| Compound | Space group | Theory | Calculated E_gap [eV] |
|---|---|---|---|
| Zr₃VC₄ | No. 65 | hybrid DFT (HSE06) | 0.0 |